optB88-vdW on rev-vdW-DF2 geometries predicts that an ordered monolayer of the phosphonic acid C6H6F9O3P (R-PO(OH)2 → RPO3H* + H*, R = 1H,1H,2H,2H-perfluorohexyl, H* on a surface anion) on clean α-Al2O3(0001) surface (coverage 2.56 molecules nm⁻², 1 per surface cell) (remark: not checked against measurements; protons moved, so the layer isn't quite the equation's product; includes a rearrangement of the surface) has a reaction energy per molecule (from the uncoated surface and the gas, negative if favourable) of -5.08 eV.

rev-vdW-DF2 predicts that an ordered monolayer of the phosphonic acid C4H11O3P (R-PO(OH)2 → RPO3* + H2, R = butyl) on bare Cu(100) (3.94 molecules per nm², 1 per cell) (remark: not checked against measurements) has a reaction energy per molecule (from the uncoated surface and the gas, negative if favourable) of -1.54 eV, a reaction energy per area (from the uncoated surface and the gas, negative if favourable) of -6.1 eV/nm² and a work function of the uncoated surface of 4.81 eV.